Calculated properties

When Sr<sub>2</sub>ZnRhO<sub>6</sub> in R-3, rhombohedral is calculated with r2SCAN meta-GGA, the largest spin moment within a sphere is 1.24 μB.
We ran r2SCAN meta-GGA on SrNdAl3O7 in Cmm2 and found that its volume is 13.3 Å³/atom.